{"formula": "Ru segregated to the Σ11 (113)[1-10] symmetric tilt GB in face-centred cubic Cu", "case": "solute coverage 1.18 atoms/nm²", "xc": "RPBE", "remark": "the same calculation in r2SCAN missed its lab check; the solute's site lies off the boundary plane", "most negative segregation energy among the sites, from the most stable site in bulk Cu (negative = attractive) [eV]": 0.03}